{"compound": "4H-SnS2", "system": "at a temperature of 600 K", "method": "r²SCAN+rVV10", "frequency below which heat is carried (50%) [cm-1]": 57, "frequency below which heat is carried (90%) [cm-1]": 134}
{"compound": "In3AsSe3", "space_group": "No. 31", "system": "at a temperature of 300 K", "method": "r²SCAN+rVV10", "frequency below which heat is carried (50%) [cm-1]": 37, "frequency below which heat is carried (90%) [cm-1]": 76}
{"compound": "CuAlSeS", "space_group": "No. 24", "system": "at a temperature of 300 K", "method": "r2SCAN", "frequency below which heat is carried (50%) [cm-1]": 35, "frequency below which heat is carried (90%) [cm-1]": 66}
{"compound": "BaSc2S4", "space_group": "Cmcm", "system": "at 600 K", "method": "r2SCAN", "frequency below which heat is carried (50%) [cm-1]": 56, "frequency below which heat is carried (90%) [cm-1]": 200}
{"compound": "CrOCl", "space_group": "No. 59", "system": "at a temperature of 600 K", "method": "r²SCAN+U+rVV10", "frequency below which heat is carried (50%) [cm-1]": 92, "frequency below which heat is carried (90%) [cm-1]": 292}
{"compound": "Bi2OS2", "space_group": "No. 12", "system": "at a temperature of 300 K", "method": "r²SCAN+rVV10", "frequency below which heat is carried (50%) [cm-1]": 39, "frequency below which heat is carried (90%) [cm-1]": 266}
{"compound": "Ba3ZnSb2O9", "space_group": "P-3m1", "system": "at 300 K", "method": "r2SCAN", "frequency below which heat is carried (50%) [cm-1]": 60, "frequency below which heat is carried (90%) [cm-1]": 194}
{"compound": "MoAl5", "space_group": "No. 182", "system": "at a temperature of 600 K", "method": "r2SCAN", "frequency below which heat is carried (50%) [cm-1]": 114, "frequency below which heat is carried (90%) [cm-1]": 289}